Calculated properties

Cl on O's site next to Y on Al's site in α-Al2O3 [R-3c] (charge +2, spin 1/2, about C1 symmetry, nucleus: O with 4 Al at 1.87 to 2.01 Å, 2.47 Å from the atom with the most spin) was studied in DD-PBE0 on HSE06 geometries, where its isotropic part of the ¹⁷O hyperfine tensor equals -13.8 MHz, its ¹⁷O anisotropic HFCC A_aniso (A∥ = A_iso + 2A_aniso) equals -13.9 MHz and its net spin within the atom's Voronoi cell equals 0.076 electrons.

Within PBEsol on HSE06 geometries, Ca on Hf's site in monoclinic HfO2 [P21/c] (charge -1, spin 1/2, about C1 symmetry, nucleus: O with 2 Hf at 2.09 to 2.20 Å and 1 Ca at 2.28 Å, with the most spin) (remark: this charge is never the stable one) is found to have an isotropic part of the ¹⁷O hyperfine tensor of -18.4 MHz, a ¹⁷O anisotropic HFCC A_aniso (A∥ = A_iso + 2A_aniso) of -78.4 MHz, a nuclear quadrupole coupling constant of ¹⁷O of -8.93 MHz and a net spin within the atom's Voronoi cell of 0.540 electrons.

C on O's site next to Zr on Si's site in α-quartz SiO2 [P3221] (charge +1, spin 1/2, about C1 symmetry, nucleus: O with 1 C at 1.35 Å and 1 Si at 1.65 Å, 1.35 Å from the atom with the most spin) was studied in HSE06 (remark: a lower, rearranged state exists), where its isotropic part of the ¹⁷O hyperfine tensor equals -15.6 MHz, its ¹⁷O anisotropic HFCC A_aniso (A∥ = A_iso + 2A_aniso) equals -23.2 MHz, its nuclear quadrupole coupling constant of ¹⁷O equals -9.47 MHz, its asymmetry parameter η equals 0.47, its net spin within the atom's Voronoi cell equals 0.127 electrons and its PAW-sphere s spin population of the atom equals 0.002 electrons.

Within PBEsol on HSE06 geometries, Cl on O's site next to Ga on Zr's site in monoclinic ZrO2 [P21/c] (charge +1, spin 1/2, on the O site with 3 Zr at a mean 2.09 Å, about C1 symmetry, nucleus: O with 1 Ga at 1.89 Å and 2 Zr at 2.10 to 2.13 Å, 2.72 Å from the atom with the most spin) (remark: this charge is never the stable one) is found to have an isotropic part of the ¹⁷O hyperfine tensor of -2.62 MHz, a ¹⁷O anisotropic HFCC A_aniso (A∥ = A_iso + 2A_aniso) of -4.60 MHz, a nuclear quadrupole coupling constant of ¹⁷O of -3.37 MHz and a net spin within the atom's Voronoi cell of 0.027 electrons.